Calculations on loss of one H atom from adsorbed SiH$_2$Br$_2$ to the surface, forming SiHBr$_2$* and H*, on Si-terminated MoSi$_2$(112) in the tetragonal phase with RPBE//rev-vdW-DF2 (remark: the reactant is unbound in this method, so this means little) yield a forward barrier E$_a$,fwd, referenced to the adsorbed reactant of 0.43 eV.